DFT results

## hBN with C on B(0,0) B(1,1) N(0,0) and Be on B(1,0) at (+3, +3)% strain
PBE results
ZPL: 2.796 eV
electron–phonon coupling strength (Huang–Rhys factor S): 0.708
Stark dipole moment: 2.84 D
triplet excitation energy: 2.61 eV

## 3C-SiC:NV⁻ with one back C at an applied strain of (−1, −1, +0.5)%
PBE results
ZPL: 1.126 eV
electron–phonon coupling strength (Huang–Rhys factor S): 1.39

## neutral OV center in 3C-SiC with three side C atoms under (+2, +2, −2)% strain
r2SCAN results
ZPL: 1.084 eV
electron–phonon coupling strength (Huang–Rhys factor S): 1.51
Stark dipole moment along z: -2.05 D